First-principles data

At the HSE level, infinite-layer SrCuO2 [P4/mmm] (ε_[100] = +1.5%, uniaxial) shows a mean atomic volume of 13.3 Å3/atom.
In experiments on unstrained Nb2O5 (B, C2/c), the refractive index is 2.64 (at 632.8 nm). At the DFT-LDA level, diniobium pentoxide (Nb2O5) [C2/m] (ε_[001] = +3%, uniaxial) shows a mean high-frequency relative permittivity of 4.271 and a static refractive index n(0) averaged over directions of 2.067.